Simulation summary

Q: What does rev-vdW-DF2 give for the band of the bend of CH bonded to two C and Hf (mixed with the C-C stretch of CH bonded to two C and Hf; the 3rd highest in wavenumber of 6 such; 2 modes per cell) at the reacting site before the step O-H* + (O)2Hf(C5H5)(NMe2)* → (O)3Hf(C5H5)* + HNMe2 (earlier: HfCp(NMe2)3 binds at O-H and loses NMe2 as HNMe2, then the grafted group loses NMe2 as HNMe2 to another O-H) on amorphous SiO2 with 4.1 OH/nm² (cell covering 1.5 square nanometres) (remark: such values missed their lab check in r2SCAN+rVV10; one small patch, and a learned potential made the glass)?
A: The intensity-weighted mean harmonic frequency is 1053 cm^-1.